First-principles data

r2SCAN+SOC gives GaSe (space group Fm-3m, no. 225) (remark: doubtful: it includes the strain energy of another functional's geometry) a ΔHf of -0.4 eV/atom. As measured, GaSe (phase not stated) has a formation enthalpy of -35 kcal/mol (298 K, combustion calorimetry). GGA-PBEsol predicts that BiFeO3 (space group Pm, no. 6) (remark: not the ground state) has a ΔHf of -1.2 eV/atom. r²SCAN predicts that Mg5SSe4 (space group Immm) has a ΔHf of -1.5 eV/atom. MS0 predicts that TiIr2Ga (space group I4/mmm, no. 139) has a ΔHf of -0.9 eV/atom. r2SCAN+rVV10 predicts that monoclinic Cu2SiS3 (space group Cc, no. 9) has a ΔHf of -0.6 eV/atom. MACE-MPA-0 (machine-learned potential) predicts that K2AcScSe4 (space group P2/m, no. 10) has a ΔHf of -1.7 eV/atom. PET-MAD-S 1.6 (machine-learned potential) predicts that SrLaAu2P2 (space group P-3m1, no. 164) has a ΔHf of -1.1 eV/atom. DFT-LDA gives WRuRhPt (space group Pmmm, no. 47) (remark: doubtful: it includes the strain energy of another functional's geometry) a ΔHf of -0.2 eV/atom. HSE predicts that Zr4N (space group Cmmm, no. 65) has a ΔHf of -0.8 eV/atom. GGA-PBEsol predicts that ordered Mg0.25Hg0.75O (space group Pmmm, no. 47) has a ΔHf of -0.8 eV/atom. HSE predicts that Pt6Cd3Ag (space group Pm) has a ΔHf of -0.2 eV/atom. MS-PBEl gives RbHgBiBr6 (space group P312, no. 149) a ΔHf of -0.9 eV/atom. GGA-PBEsol predicts that SrTa2O6 (space group Pbam) has a ΔHf of -3.1 eV/atom. PBEsol+D3(BJ) gives ordered HgBr0.75Cl0.75I0.5 (space group Fmm2, no. 42) (remark: doubtful: it includes the strain energy of another functional's geometry) a ΔHf of -0.7 eV/atom. GGA-PBEsol predicts that CdPbSe2 (space group C2/m) has a ΔHf of -0.5 eV/atom. PET-OMAD-S (machine-learned potential) gives BiCuHfS4 (space group Imma) a ΔHf of -0.9 eV/atom. optB88-vdW gives CrC4 (space group P4/mnc, no. 128) (remark: doubtful: it includes the strain energy of another functional's geometry) a ΔHf of 0.8 eV/atom. SCAN predicts that TiNbCu (space group P4/nmm, no. 129) (remark: doubtful: it includes the strain energy of another functional's geometry) has a ΔHf of -0.1 eV/atom. GGA-PBEsol predicts that KPtF6 (space group R-3, no. 148) has a ΔHf of -1.8 eV/atom. DFT-LDA predicts that Ge4SiC3 (space group P3m1, no. 156) (remark: doubtful: it includes the strain energy of another functional's geometry) has a ΔHf of 0.4 eV/atom. HSE predicts that YScSb2 (space group R-3m, no. 166) (remark: doubtful: it includes the strain energy of another functional's geometry) has a ΔHf of -1.3 eV/atom. DFT-LDA gives BaPbCl4 (space group P4/mmm, no. 123) a ΔHf of -2.1 eV/atom. r²SCAN predicts that Ba2LaHfO6 (space group C2/m, no. 12) has a ΔHf of -3.2 eV/atom. GGA-PBEsol gives LiHfPdIn (space group F-43m) a ΔHf of -0.6 eV/atom.